rutile HfO2, Ta(Hf) by r2SCAN with HSE06 band edges -> ZPL (h⁺ capture at q = 0) 4.39 eV, reorganisation energy λ for hole capture by a centre of charge 0 1.12 eV, mean phonon energy of the q → q + 1 hole-capture transition with q = 0 78 meV, lower limit of the Huang-Rhys parameter for hole capture at q = 0 14.4, classical hole capture barrier (q = 0) 2.39 eV, PL band maximum ħω_max for radiative capture of a VBM hole in charge state 0 3.27 eV
AlGaSr2Se5 in #36, H(i) by r2SCAN+rVV10 with HSE06 band edges (remark: further charges may be stable) -> (+/-) thermodynamic transition level above the valence band edge 1.44 eV, (+/-) thermodynamic transition level below the conduction band edge 0.83 eV
beta-PbTeO3, F(O), on the 4a site, fractional coordinates 0.12, 0.48, 0.6 by r2SCAN with HSE06 band edges -> (+/-) thermodynamic transition level above the valence band edge 2.97 eV, (+/-) thermodynamic transition level below the conduction band edge 0.85 eV
Ru3Zr3Ge2Si(11-21) slab in #189, terminated by RuSi over Zr by r²SCAN -> workfunction 4.4 eV
thiospinel Rh2FeS4(100) slab, terminated by 2 S over 2 Rh, from the bulk band edges by HSE -> EA 5.0 eV
BaDy2NiO5 in Immm, (011) surface, ending in half a plane of Ba over O by r2SCAN+U -> surface energy per unit area 1.2 J/m²
Sn2Ca5As6 in #55, V(Ca), at (0.13, 0.57, 0), Wyckoff 4g, synthesis conditions most conducive to this defect by r2SCAN+rVV10 with HSE06 band edges -> formation energy at the VBM for charge state +2 1.94 eV, formation energy at the VBM for charge state 0 1.71 eV, formation energy at the VBM for charge state -1 1.73 eV, formation energy at the VBM for charge state -2 1.78 eV
double perovskite WCuSr2O6(001) slab, terminated by O over 2 Sr, from the bulk band edges by r²SCAN -> EA 2.8 eV
Chevrel-phase Mo6AgS8, V(S) (q = 0), S-rich growth conditions, 6c site at fractional coordinates (0, 0, 0.22) by r²SCAN (remark: ends as Ag on S's site beside a vacancy of Ag) -> unrelaxed formation energy E_f 3.63 eV, ΔM_net 0.0 Bohr magnetons
CaN2F2 in C2/m, (001) surface, ending in N over N, from the bulk band edges by HSE -> EA 1.8 eV
cubic antiperovskite Na3OCl, Ce(Na) by HSE (remark: further charges may be stable) -> (3+/2+) thermodynamic transition level above the valence band edge 0.58 eV, (3+/2+) thermodynamic transition level below the conduction band edge 3.00 eV, (2+/+) thermodynamic transition level above the valence band edge 3.51 eV, (2+/+) thermodynamic transition level below the conduction band edge 0.07 eV
Ag0.625Cu0.375GaSe2 in #122, random substitutional alloy by r²SCAN -> formation energy -0.5 eV atom⁻¹
NbCrCa2O6(001) slab in #14, terminated by 2 O over CrNb, from the bulk band edges by r2SCAN+U -> ionization potential 5.4 eV
G-phase Al16Co7Zr6(110) slab, terminated by Zr2Co3Al8 over 2 Al and, on the other side, terminated by 2 Al over 2 Zr by r²SCAN -> avg. surface energy γs 2.01 J/m², mean direction-averaged surface stress (tensile positive) 2.0 N/m
ordered Mg0.5Zn0.5SnAs2 in #82, Fe(Sn), on the 2b lattice site at 0, 0, 0.5 by r2SCAN+rVV10 with HSE06 band edges -> acceptor ionization energy (0/-) 0.24 eV, (0/-) thermodynamic transition level below the conduction band edge 0.73 eV
BaBi2Nb2O9 in I4/mmm, (102) surface, ending in NbO3 over Bi, from the bulk band edges by HSE -> ionization potential 5.3 eV